Simulation summary

With DFT (r2SCAN), we obtain for Y2Cu2Ag in P4/mbm, #127 an ε2^inter(0.5 eV) of 90, an ε2^inter(0.75 eV) of 45, an ε2^inter(1 eV) of 29, an ε2^inter(1.25 eV) of 24, an ε2^inter(1.5 eV) of 18 and an ε2^inter(2 eV) of 9.7.
Calculations on Mg2ZnAl3 in R-3m, #166 with DFT (r2SCAN) yield a calculated E_gap of 0.00 eV.
With DFT (r2SCAN), we obtain for La2Ni3PtSn4 in P-4m2, #115 a bandwidth of hyperbolic dispersion of 0.00 eV and a ⟨ε2^inter⟩ (800–2500 nm) of 26.
With r2SCAN+rVV10, we obtain for La4BiAsTe2 in P2/m, #10 a magnitude of e²qQ/h at the As site of 6.74 MHz and a highest ν_NQR(As) of 3.46 MHz.